First-principles data

Crystal & Theory & Remark & Result & observed \\
\hline
VB$_2$(10$\bar{1}$1) on top of Bi$_2$Te$_2$S(0001) & r²SCAN+rVV10 & this method failed a lab check: work of separation & work per unit area to separate the interface into two free surfaces 0.53 J m-2 & - \\
Pd(001) on B-ended TiB2(0001) (aluminium diboride structure) & r²SCAN+rVV10 & this method failed its lab check & reversible work per unit area to separate the interface into two free surfaces 4.74 J m-2; metal–substrate work of adhesion W$_a$ (not exceeding 2σ_metal) 4.20 J m-2; wetting angle 0 deg & - \\
Bi(0001) in contact with YB$_6$(111) (calcium hexaboride type) & r²SCAN+rVV10 & - & reversible work per unit area to separate the interface into two free surfaces 0.48 J m-2; metal–substrate work of adhesion W$_a$ (not exceeding 2σ_metal) 0.48 J m-2; equilibrium interface separation d$_{eq}$ 2.65 Å & - \\
K$_2$O(111) on top of Rb$_2$Te(111) & r²SCAN+rVV10 & - & work per unit area to separate the interface into two free surfaces 0.24 J m-2; shortest film–substrate distance 2.76 Å; interface dipole potential step ΔV -0.51 eV & - \\
Ir$_2$Si(001) on top of ScSb(100) & r²SCAN+rVV10 & - & work per unit area to separate the interface into two free surfaces 2.33 J m-2; shortest film–substrate distance 2.58 Å; contact potential 0.98 eV & - \\
P-6m2 MoP(10-10) on P3121 IrGe4(10-11) & r²SCAN+rVV10 & - & work per unit area to separate the interface into two free surfaces 2.15 J m-2; shortest film–substrate distance 2.36 Å; contact potential 0.72 eV & - \\
Pm-3m ZrIr3(110) on I-42d CuAlS2(101) & r²SCAN+rVV10 & this method failed a lab check: work of separation & work per unit area to separate the interface into two free surfaces 2.53 J m-2 & - \\
LuRh$_2$(111) on top of TiW(111) [bcc (111)] & r²SCAN+rVV10 & - & work per unit area to separate the interface into two free surfaces 5.41 J m-2; shortest film–substrate distance 2.34 Å; contact potential 1.91 eV & - \\
Si(100) on top of NaTmS$_2$(10$\bar{1}$4) & r²SCAN+rVV10 & - & work per unit area to separate the interface into two free surfaces 1.23 J m-2; shortest film–substrate distance 2.27 Å; interface dipole potential step ΔV 1.90 eV & - \\
NiMnSb(110) on top of ScAl$_3$N$_4$(010) [wurtzite (11-20)] & r²SCAN+rVV10 & this method failed a lab check: work of separation & work per unit area to separate the interface into two free surfaces 1.47 J m-2 & - \\
Ti$_3$AlC$_2$(0001) on top of ScS(100) & r²SCAN+rVV10 & - & work per unit area to separate the interface into two free surfaces 2.52 J m-2; shortest film–substrate distance 2.55 Å; contact potential 2.07 eV & - \\
PtSn$_2$(110) on top of HgCdTe$_2$(100) [zincblende (110)] & r²SCAN+rVV10 & this method failed a lab check: work of separation & work per unit area to separate the interface into two free surfaces 0.67 J m-2 & - \\
F-43m SiC(110) on R-3m Bi2Te3(0001) & r²SCAN+rVV10 & - & work per unit area to separate the interface into two free surfaces 0.51 J m-2; shortest film–substrate distance 2.23 Å; interface dipole potential step ΔV 0.46 eV & - \\
Ta(111) on top of Ti$_2$GaN(0001) & r²SCAN+rVV10 & - & work per unit area to separate the interface into two free surfaces 4.34 J m-2; shortest film–substrate distance 2.65 Å; contact potential -1.05 eV & - \\
Pm-3m Sr3SnO(100) on R-3m Sb2Te3(0001) & r²SCAN+rVV10 & this method failed a lab check: work of separation & work per unit area to separate the interface into two free surfaces 1.17 J m-2 & - \\
In(101) in contact with TaN(10$\bar{1}$1) (ε-TaN structure) & r²SCAN+rVV10 & - & reversible work per unit area to separate the interface into two free surfaces 1.67 J m-2; metal–substrate work of adhesion W$_a$ (not exceeding 2σ_metal) 1.03 J m-2; wetting angle 0 deg; equilibrium interface separation d$_{eq}$ 1.84 Å & - \\
Pnma LaYO3(100) on Pmc21 ScAlN2(010) [wurtzite (10-10)] & r²SCAN+rVV10 & - & work per unit area to separate the interface into two free surfaces 2.01 J m-2; shortest film–substrate distance 1.99 Å; interface dipole potential step ΔV 0.60 eV & - \\
BaPdS$_2$(110) on top of InN(11$\bar{2}$0) & r²SCAN+rVV10 & - & work per unit area to separate the interface into two free surfaces 0.88 J m-2; shortest film–substrate distance 2.63 Å; interface dipole potential step ΔV -1.57 eV & - \\
I-42d AgAlSe2(103) on I-42d AgGaS2(103), fit 2 & r²SCAN+rVV10 & - & reversible work per unit area to separate the interface into two free surfaces 1.51 J m-2; shortest cross-interface distance d$_{min}$ 2.26 Å; interfacial dipole shift 0.46 eV & - \\
Pb(111) in contact with BN(0001) (layered boron nitride structure) & r²SCAN+rVV10 & this method failed its lab check & reversible work per unit area to separate the interface into two free surfaces 0.34 J m-2; metal–substrate work of adhesion W$_a$ (not exceeding 2σ_metal) 0.34 J m-2; wetting angle 105 deg & Pb on BN (cubic): work of adhesion = 0.19 J/m² (973 K, liquid metal, in vacuum, contact angle) \\
ZnTe(110) on top of BaCu$_2$Se$_2$(001) & r²SCAN+rVV10 & - & work per unit area to separate the interface into two free surfaces 0.54 J m-2; shortest film–substrate distance 2.50 Å; interface dipole potential step ΔV -0.68 eV & - \\
ThN(111) on top of As$_2$S$_3$(010) & r²SCAN+rVV10 & this method failed a lab check: work of separation & work per unit area to separate the interface into two free surfaces 0.40 J m-2 & - \\
NdSe(100) on top of V$_2$O$_5$(001) & r²SCAN+rVV10 & this method failed a lab check: work of separation & work per unit area to separate the interface into two free surfaces 2.70 J m-2 & - \\
Ti$_2$AlN(0001) on top of Sb$_2$Se$_3$(101) & r²SCAN+rVV10 & this method failed a lab check: work of separation & work per unit area to separate the interface into two free surfaces 3.05 J m-2 & - \\
P21/m Pt6Si5(001) on P21/c LaVO4(010) & r²SCAN+rVV10 & this method failed a lab check: work of separation & work per unit area to separate the interface into two free surfaces 0.98 J m-2 & - \\
ErMg(110) on top of CdZnTe$_2$(100) [zincblende (110)] & r²SCAN+rVV10 & this method failed a lab check: work of separation & work per unit area to separate the interface into two free surfaces 1.52 J m-2 & - \\
Mo(110) on top of Bi$_2$O$_2$Se(112) & r²SCAN+rVV10 & this method failed a lab check: work of separation & work per unit area to separate the interface into two free surfaces 2.26 J m-2 & - \\
Ca(111) on SiC(11−20) (4H structure) & r²SCAN+rVV10 & this method failed its lab check & reversible work per unit area to separate the interface into two free surfaces 2.43 J m-2; metal–substrate work of adhesion W$_a$ (not exceeding 2σ_metal) 1.12 J m-2; wetting angle 0 deg & - \\
YPd$_3$(100) on top of MgF$_2$(100) & r²SCAN+rVV10 & this method failed a lab check: work of separation & work per unit area to separate the interface into two free surfaces 0.66 J m-2 & - \\
LaCu$_2$(10$\bar{1}$1) on top of ZnSe(110) & r²SCAN+rVV10 & this method failed a lab check: work of separation & work per unit area to separate the interface into two free surfaces 1.55 J m-2 & - \\
Amm2 BaTiO3(100) on I4/mmm OsAl2(001) & r²SCAN+rVV10 & - & work per unit area to separate the interface into two free surfaces 2.32 J m-2; shortest film–substrate distance 1.82 Å; interface dipole potential step ΔV 0.66 eV & - \\
ZrTe(11$\bar{2}$0) on top of Sn(101) & r²SCAN+rVV10 & - & work per unit area to separate the interface into two free surfaces 1.32 J m-2; shortest film–substrate distance 2.87 Å; contact potential -0.43 eV & - \\